Simulation summary

## AgAuCdSiS4 in I-4
r2SCAN results
lowest optical phonon at the zone centre (negative if imaginary): -36.65 cm⁻¹

## Ru2N in Pnnm
r2SCAN results
formation energy: 0.4 eV/atom

## AuHgRbS2 in Cmme
r2SCAN+SOC results
formation energy: -0.6 eV/atom

## Mg4Mn3RuAl4 in Immm
r2SCAN results
remark: doubtful
volume: 19 Å³/atom

## Ga2CuAg in I-4m2
PET-OMat-S (machine-learned potential) results
lowest optical phonon at the zone centre (negative if imaginary): 82.09 cm⁻¹

## Al2MgO4 spinel in Fd-3m
PBEsol results
formation energy: -3.1 eV/atom
observed: formation enthalpy -2299.1 kJ/mol (298.15 K, oxide melt solution calorimetry)

## LiNi2P2 in I4/mmm
PET-OMAD-S (machine-learned potential) results
elastic constant C44: 42.87 GPa
Poisson's ratio (Hill average): 0.351
longitudinal speed of sound in a polycrystal: 6.125 km/s
transverse speed of sound in a polycrystal: 2.934 km/s
elastic Debye temperature: 421.5 K

## ordered K3AuSe0.5S1.5 in R3
r2SCAN+D3(BJ)-ATM results
remark: doubtful: it includes the strain energy of another functional's geometry
formation energy: -1.2 eV/atom

## GaBiO3 in Pcca, uniaxially strained by +2.4% along [001], zero transverse strain
DD-r2SCANH results
calculated band gap: 3.9 eV

## PbSrS2 in R-3m
HSE06 results
lattice constant a: 4.248 Å
lattice constant c: 20.87 Å
density: 5.481 g/cm³
mean distance to the nearest neighbour: 3.004 Å

## Al2PtNb in P4/mmm, under uniaxial strain of +0.75% in the [001] direction
HISS results
volume: 15 Å³/atom

## Ga2Nb6C in P4/mmm
PBEsol results
formation energy: -0.3 eV/atom

## InScS3 in P21/m
rVV10 results
volume: 25 Å³/atom

## In2KClBr2 in I4/mmm
PBEsol results
elastic constant C13: 7.72 GPa
elastic constant C33: 43.19 GPa
elastic constant C44: 2.94 GPa
Poisson's ratio (Hill average): 0.343
longitudinal speed of sound in a polycrystal: 2.740 km/s
transverse speed of sound in a polycrystal: 1.338 km/s

## Cu2Ni in P-3m1
PBEsol results
density of states within about 0.2 eV of the Fermi level: 0.598 states/eV per atom
mean Fermi velocity: 4.712 10⁵ m/s
Drude plasma energy (mean over directions): 6.018 eV
Drude plasma energy (in the basal plane): 6.171 eV
Drude plasma energy (along c): 5.700 eV
resistivity times mean free path, ρλ (mean over directions): 7.123 10⁻¹⁶ Ω m²

## InBPSb in R3m
HSE06 results
calculated band gap: 0.0 eV